Simulation summary

Within PBEsol on r2SCAN geometries, substitutional Rh on the Ru site (Rh_Ru) in Ru₂Al₃ [I4/mmm] (remark: not checked against measurements) is found to have a defect formation energy of dissolved Rh, chemical potentials fixed by bulk Rh and bulk Ru of -0.83 eV.